Calculated properties

With HSE06 hybrid DFT, we obtain for an In vacancy near the pseudomorphic In<sub>0.5</sub>Ga<sub>0.5</sub>As/InP(001) interface (6.7 Å inside the InP layer from interface no. 1, 4-fold P coordination) (remark: one site in one model; the defect moves or rebonds away from this site) a M<sub>tot</sub> (spin) for charge state +2 of 1 μ_B, a closest P–P distance across the vacancy at charge +2 of 2.26 Å and a peak single-atom spin from Hirshfeld population analysis, on In, in the +2 charge state of 0.26 μ_B.
Calculations on the gas-phase dissociative ionization e⁻ + SiMe3(NMe2) → SiMe3 + NMe2⁺ (rearranged) + 2 e⁻ with CCSD(T)//ωB97X-D3(BJ) (remark: not checked against measurements) yield a thermodynamic threshold energy at 0 K of 9.86 eV.
Calculations on lithium at the boron position (LiB) in Al<sub>7</sub>BN<sub>8</sub> (Cm) (ordered alloy) with DD-RSH-CAM yield a zero-phonon line (ZPL) for electron capture at q = -1 of 3.88 eV, a lattice reorganization energy λ (e⁻ capture, initial q = -1) of 0.86 eV, a ⟨ħω⟩ (e⁻ capture, initial q = -1) of 79 meV, a lower bound on the electron–phonon coupling strength (Huang–Rhys S) for electron capture at defect charge -1 of 10.9, a classical barrier for nonradiative electron capture in the -1 charge state of 2.64 eV and a peak photon energy emitted if electron capture by the -1 charge state is radiative of 3.02 eV.
With transition-state theory with Eckart tunneling on r2SCAN-D4//ωB97X-D3(BJ), we obtain for Rh(hfac)(CO)<sub>2</sub> + SiH<sub>2</sub>Cl<sub>2</sub> → Rh(SiH<sub>2</sub>Cl)(hfac)Cl(CO)<sub>2</sub> (gas phase, oxidative addition) (hfac: hexafluoroacetylacetonate) (remark: the same calculation in ωB97M-V missed its lab check on rates; may be far slower at low pressure) a log₁₀ of the rate coefficient in cm³ molecule⁻¹ s⁻¹ at 100 °C in the high-pressure limit of -26.8, a log₁₀ of the rate coefficient in cm³ molecule⁻¹ s⁻¹ at 200 °C in the high-pressure limit of -24.4, a log₁₀ of the rate coefficient in cm³ molecule⁻¹ s⁻¹ at 300 °C in the high-pressure limit of -22.8 and a log₁₀ of the rate coefficient in cm³ molecule⁻¹ s⁻¹ at 400 °C in the high-pressure limit of -21.7.
Calculations on substitutional silver (AgC) in diamond (carbon) (charge +1, spin 1, about C3v symmetry, nucleus: C with 4 C at 1.51 to 1.56 Å and 1 Ag at 2.50 Å, 1.51 Å from the atom with the most spin, mean of 3 alike) with r2SCAN on HSE06 geometries (remark: in a test radical the isotropic part was over 25% off the all-electron value) yield an isotropic ¹³C hyperfine coupling constant of -7.81 MHz and an axial component b of the carbon-13 hyperfine tensor (A∥ = a + 2b) of 0.62 MHz.
Calculations on a slab model of the antipolar orthorhombic Pbca Hf<sub>0.5</sub>Zr<sub>0.5</sub>O<sub>2</sub> (211) surface (free-standing, 5 cation layers) (clean film at a biaxial strain of +1.5%, Hf planes alternating with Zr planes, indexed to a 10.0 × 5.2 × 5.1 Å bulk cell) with r2SCAN+rVV10 (remark: not checked against measurements; it may have no barrier to the lower form; only metastable) yield a surface energy σ (mean of both faces, relative to the equally strained crystal) of 1.6 J m-2, a ΔE vs. unstrained bulk m-phase (P21/c) of 510.0 meV per cation, an energy relative to the most stable structure found for this film of 14 meV per cation and an abs. face-to-face vacuum-level offset of 0.05 eV.
With r2SCAN+rVV10, we obtain for Sn_W with adjacent adsorbed H in monolayer 2H-WSe<sub>2</sub> without substrate (remark: the same atoms are lower as another defect; such values missed their lab check) a (0/+) CTL above the VBM of 0.13 eV, a (0/+) CTL below the CBM of 1.57 eV, a (+1/0) charge transition level relative to the vacuum level of -5.22 eV, a (-/0) CTL above the VBM of 0.91 eV, a (-/0) CTL below the CBM of 0.79 eV and a (0/-1) charge transition level relative to the vacuum level of -4.43 eV.
Calculations on a C atom (bonded to 1 H at 1.08 Å and 3 Si at 1.85 to 1.86 Å; bonded to the added H; 3.9 Å into the 4H-SiC from the interface at the Si face (0001) of 4H-SiC) at a Si vacancy with added 3 H (charge -1; 3.4 Å into the 4H-SiC from the interface at the Si face (0001) of 4H-SiC) in a stack of SiO<sub>2</sub>/4H-SiC stack with (0001) and (000-1) interfaces with r2SCAN ΔSCF on HSE06 geometries (remark: atoms' shifts narrowly missed their lab check; one small model of the interface) yield a XPS binding-energy shift of C 1s from the same atom's defect-free value of -0.46 eV.